Computed values

Within r2SCAN ΔSCF on r2SCAN+rVV10 geometries, a surface Ru atom (bonded to 9 Ru, and to Mo of the adsorbate; level with the adsorbate-free surface's top heavy atom) beside reacted MoOCl4 (split into ClMoO (on Ru) and 3 × Cl (on Ru)) on bare (0001)-oriented ruthenium surface (areal coverage of 0.99 per square nanometer) (remark: its lab check passed, but had no case like this; other products may be lower) is found to have a binding energy of the Ru 3d5/2 photoemission line (zero at the Fermi level, calibrated using one measured line) of 279.90 eV, a Ru 3d5/2 core-level shift with respect to the substrate line of -0.09 eV, a ΔBE_initial(Ru 3d5/2) vs. substrate peak of -0.24 eV and a relaxation contribution to the Ru 3d5/2 chemical shift with respect to the substrate peak of 0.15 eV.

Within transition-state theory with Eckart tunneling on r2SCAN-D4//ωB97X-D3(BJ), the gas-phase reaction Mo(MeCp)(CO)2(NO) + C6H5OH → Mo(OC6H5)(CO)2(NO) + MeCpH (second reactant: a molecular model of a phenolic hydroxyl; surface modeled: an oxidised carbon mask, or a resist; MeCpH: 1-methylcyclopentadiene) (remark: not checked against measurements) is found to have a log10 of the high-pressure-limit rate constant (cm³ molecule⁻¹ s⁻¹) at 100 °C of -29.0, a log10 of the high-pressure-limit rate constant (cm³ molecule⁻¹ s⁻¹) at 200 °C of -26.2, a log10 of the high-pressure-limit rate constant (cm³ molecule⁻¹ s⁻¹) at 300 °C of -24.4 and a log10 of the high-pressure-limit rate constant (cm³ molecule⁻¹ s⁻¹) at 400 °C of -23.1.

Within r2SCAN+rVV10, one CO molecule in borophosphosilicate glass (Si₂₈B₆P₄O₇₅, B:P:Si = 3:2:14) (at one supercell's bottleneck, ringed by 7 Si, 2 B and 9 O atoms and centred 2.34 Å from the nearest atom of the empty host, with a closest C–O contact of 2.61 Å) (remark: the glass is a bond-switching model) is found to have a hop length d over the migration barrier of 5.9 Å, a maximum net displacement of a glass atom in the jump over the barrier of 0.3 Å, an E_TS − E(shallower site) for that single hop at coarser settings of 0.41 eV and a migration energy E_m for that individual jump from its deeper side, computed with coarser settings of 0.69 eV.

Within HSE06 on r2SCAN geometries, an O atom (bonded to 1 In and 2 Zn; 2.81 Å from the defect) at an O vacancy (charge +2; the missing O was bonded to 3 In; nearest metals In at 2.4 Å, In at 2.6 Å, In at 2.9 Å, Zn at 3.1 Å and In at 4.0 Å) in low-density non-crystalline InGaZnO₄ (mass density 4.75 g/cm³) (remark: such values missed their lab check; a learned potential made the glass) is found to have a ¹⁷O QCC (C_Q) of 6.75 MHz.

the aqueous conversion of [Fe(C2H5O7P2)(OH)(H2O)3]⁻ (octahedral, sextet, ligand bound by 2 phosphoryl O, protonated at alcohol O and phosphoryl O) to [Fe(C2H6O7P2)(OH)2(H2O)2]⁻ (octahedral, sextet, ligand bound by 2 phosphoryl O, protonated at alcohol O and phosphoryl O ×2) (balanced by liquid water; ligand, in any protonation state: 1-hydroxyethane-1,1-diphosphonate) was studied in PBE0-D3(BJ)/SMD//B3LYP-D4 with no outer waters (remark: not checked against measurements), where its change in standard Gibbs free energy at 25 °C equals 22.6 kJ/mol.

the elementary step CH₂C* + * → CHC* + H* on Rh(211) was studied in RPBE//rev-vdW-DF2 (remark: not checked against measurements), where its reaction energy with each species adsorbed separately equals -0.46 eV.

Within rev-vdW-DF2, adsorbed CH₂CHCCH on the Mo–Si-terminated t-MoSi₂(110) surface (t = tetragonal) is found to have a minimum adsorbate–surface C–Si distance of 1.85 Å, a minimum adsorbate–surface C–Mo distance of 2.23 Å, a longest intra-adsorbate C-H bond length of 1.10 Å and a r_max(C–C), adsorbate-internal bonds of 1.44 Å.

Within LAK + Boltzmann transport with a constant mean free path, IrIn₂ (space group No. 70) (relaxed using the r2SCAN functional, a the shortest axis and c the longest) (remark: the same calculation in r2SCAN missed its lab check) is found to have a 1/(e·abs(mean R_H)) at 295 K of 5.89 ×10²² cm⁻³ and a Hall mobility μ_H at 295 K per nanometer of mean free path of 0.733 cm²/Vs.

Within ωB97M-V//ωB97X-D3(BJ), gaseous O3 (name: ozone) (remark: spin-contaminated) is found to have a VIE of 12.71 eV and an EA (adiabatic) of 2.39 eV.

tetragonal (P42/nmc) Hf0.5Zr0.5O2 with Ga on 6.25% of the cation sites and compensating vacancies on 1.56% of the O sites (clamped to the polar phase's (111) plane at +2% biaxial strain, in its own lowest orientation, one quasi-random Hf15Zr15Ga2O63 cell) was studied in LDA (remark: the same calculation in r2SCAN+rVV10 missed its lab check; the tetragonal cell is distorted, and is tetragonal only on average), where its relative energy with respect to the ferroelectric Pca2_1 film equals -0.3 meV per formula unit.

Within HSE06 on r2SCAN geometries, germanium (space group Fd-3m) with a substitutional boron concentration of 1.4×10²¹ atoms/cm³ (3.12 at.%) (neutral dopants arranged periodically, fixed undoped r2SCAN cell, without spin-orbit interaction, E_c evaluated at L) (remark: not checked against measurements) is found to have an rms hole–impurity matrix element times supercell volume at momentum transfer 0.78 Å⁻¹, 0.40 eV from the band edge of 26 eV Å³.

Within r2SCAN+rVV10 on rescaled rev-vdW-DF2 geometries, one Ru dopant at a first-layer Ir lattice site of the Ir(111) slab (remark: the same calculation in rev-vdW-DF2 missed its lab check on pure metals) is found to have a Ru-for-Ir substitution energy vs. solid ruthenium and iridium of 0.09 eV and an E_seg (vs. equivalent site 4.4 Å deep, negative when this site is preferred) of 0.28 eV.

the loss of F⁻ from WF₃(OH) on gas-phase electron attachment to leave neutral WF₂(OH) was studied in CCSD(T)//ωB97X-D3(BJ) (remark: not checked against measurements; a ground state's spin is unsure), where its thermochemical threshold at 0 K equals 2.17 eV.

Within r2SCAN + Boltzmann transport with a constant mean free path, LaPd₂Al₂ (space group No. 129) (r2SCAN-relaxed structure) (remark: not checked against measurements) is found to have an orbital magnetoresistance with the field perpendicular to the current (three-axis average, field × mean free path = 100 T nm) of 2.9 %, an orbital magnetoresistance with the field perpendicular to the current (three-axis average, field × mean free path = 1000 T nm) of 71 %, a longitudinal orbital magnetoresistance Δρ/ρ at Bℓ = 100 T nm, averaged over three axes of 1.5 % and a longitudinal orbital magnetoresistance Δρ/ρ at Bℓ = 1000 T nm, averaged over three axes of 23 %.

missing O atom with H added, near the boundary of amorphous SiO₂ on amorphous InGaZnO₄ (at a depth of 5.6 Å in amorphous SiO₂ from interface 1) was studied in HISS (remark: one site in one model; shallow levels aren't counted; the passivant doesn't stay bonded at the defect; its depth differs with its charge), where its preferred charge state for a Fermi level at the valence band top of amorphous InGaZnO₄ equals 3 e and its q(E_F = E_CBM), a-InGaZnO₄ equals 1 e.

EtOH adsorbed on bare monoclinic HfO2(001) (molecular adsorbate, areal density 0.95 nm⁻²) was studied in HSE06-D3//r2SCAN+rVV10 (remark: the surface is metastable, as it has a lower form; at best metastable, as a reacted form is lower in r2SCAN+rVV10), where its adsorption energy, defined as E(adsorbate/surface) − E(surface) − E(free adsorbate) equals -1.77 eV.

Within ωB97M-V without VV10//ωB97X-D3(BJ), gaseous ZnMeI (name: iodo(methyl)zinc) (remark: not checked against measurements) is found to have an orientationally averaged static electronic polarizability of 11.2 Å^3.

Within RPBE//r2SCAN+rVV10, the reaction N(g) → N(surface) on N-covered Cu(111) at a coverage of 9.1 N atoms/nm², starting from the clean surface (0.66 nm² surface cell) (remark: r2SCAN+rVV10 missed its lab check; a rebuilt layer, which a real surface needn't reach) is found to have a coverage-averaged reaction energy, 0 → this coverage of -3.72 eV.

Within DD-PBE0 on HSE06 geometries, zirconium at an interstitial site in diamond cubic Si (space group No. 227) (charge +1, spin 3/2, about Td symmetry, nucleus: Zr with 10 Si at 2.52 to 2.81 Å, part of the defect and with the most spin) (remark: hardly checked against measurements for such a metal; the orbital term is left out, and may be large; the isotropic part lacks core polarization) is found to have an axial hyperfine parameter b of ⁹¹Zr (defined by A∥ = a + 2b) of 0.00 MHz.

Within r2SCAN on HSE06 geometries, fluorine replacing oxygen neighboring a missing gallium atom in β-Ga₂O₃ (charge -1, spin 1/2, on the Ga site with 4 O at a mean 1.84 Å and the O site with 3 Ga at a mean 1.91 Å, about Cs symmetry, nucleus: F with 2 Ga at 1.95 to 1.96 Å, part of the defect, 6.31 Å from the atom with the most spin) is found to have a ∫(ρ↑ − ρ↓) dV over the atom's Voronoi cell of 0.000 electrons.

Within transition-state theory on r2SCAN+rVV10, the reaction CH3Cl(g) → CH3* + Cl* (dissociative adsorption) at two neighbouring top atoms (bare Si and bare Si) on otherwise H-covered 4H-SiC(0001) (0.98 nm² surface cell) (remark: this method missed its lab check on barriers; a spin crossing wasn't calculated; its electronic state is in doubt) is found to have a log10 of the number of barrier crossings per second per free site from the gas at 1 Torr, 1100 °C of 3.9, a log10 of the number of barrier crossings per second per free site from the gas at 1 Torr, 1350 °C of 4.0 and a log10 of the number of barrier crossings per second per free site from the gas at 1 Torr, 1600 °C of 4.1.

Within r2SCAN, an In atom (neighbours O at 2.11, 2.12, 2.13, 2.25 and 2.25 Å; nearest metal Ga at 3.25 Å; 4.98 Å from the defect) at an O vacancy (charge +1; the missing O was bonded to 4 Zn; nearest metals Zn at 1.9 Å, Zn at 1.9 Å, Zn at 2.7 Å, Zn at 2.7 Å and Zn at 3.4 Å) in amorphous In-Ga-Zn oxide (In:Ga:Zn = 1:1:4) (remark: a learned potential made the glass; it may ionize in a larger cell; this form is never the stable one in HSE06) is found to have a spin-up minus spin-down s-electron count in the atomic PAW sphere of 0.003 electrons, a p-electron spin moment of the atom within its PAW sphere of 0.002 electrons and a l = 2 spin population in the atom's PAW augmentation sphere of 0.000 electrons.

An O atom (bonded to 1 H at 0.96 Å and 2 Al at 1.80 to 1.86 Å; 1.7 Å into the amorphous Al2O3 from the interface) in a stack of amorphous Al2O3 on monolayer MoS2 was studied in PBEsol ΔSCF on HSE06+D3(BJ) geometries (remark: atoms' shifts narrowly missed their lab check; one small model of the interface), where its ΔE_B(O 1s) referenced to the average line position inside the a-Al₂O₃ layer equals 1.73 eV, its initial-state ΔBE(O 1s) vs. mean line in the a-Al₂O₃ interior equals 1.25 eV and its total minus initial-state O 1s core-level shift (both relative to the mean line inside the amorphous Al₂O₃) equals 0.48 eV.

One H2 molecule in amorphous SiO₂ with one OH group per six Si atoms (Si₃₆O₇₅H₆ model) (diffusion bottleneck in a single cell, Si9O9 ring, centred 1.98 Å from the closest atom of the pristine glass, closest contact H···H at 2.04 Å) was studied in r2SCAN+rVV10 (remark: the glass is a bond-switching model), where its hop length d over the migration barrier equals 5.7 Å, its maximum net displacement of a glass atom in the jump over the barrier equals 0.2 Å, its E_TS − E(shallower site) for that single hop at coarser settings equals 0.49 eV and its migration energy E_m for that individual jump from its deeper side, computed with coarser settings equals 0.55 eV.